## Sr3MoO6 (space group R-3)
HSE06 results
computed electronic band gap: 3.73 eV

## thallium scandium oxide TlScO2 (space group Pmmn)
r2SCAN results
computed electronic band gap: 0.84 eV

## calcium manganese nitride CaMn2N2 (space group P-3m1)
HSE06 results
computed electronic band gap: 1.37 eV

## cesium zinc antimonide CsZnSb (space group P63/mmc)
HSE06 results
computed electronic band gap: 1.14 eV

## lithium copper chloride Li4CuCl5 (space group Cmmm)
HSE06 results
computed electronic band gap: 3.08 eV

## Ac-Pd-Sn compound AcPdSn (space group Imm2)
r2SCAN results
computed electronic band gap: 0.00 eV

## α-ThCl4
HSE06 results
computed electronic band gap: 5.39 eV

## CaNH (space group Pmmn)
HSE06 results
computed electronic band gap: 2.81 eV

## PbGe2Se3 (space group Cmc21)
HSE06 results
computed electronic band gap: 1.23 eV

## BiTeBr (space group P3m1)
r2SCAN+D4 results
computed electronic band gap: 1.48 eV
measured: band gap 0.6 eV (CdI2 type, approximate value)

## BiCd2O2(AsO4) (space group Cmc21)
HSE06 results
computed electronic band gap: 3.85 eV

## Tl4SnS3 (space group P4/ncc)
HSE06 results
computed electronic band gap: 0.80 eV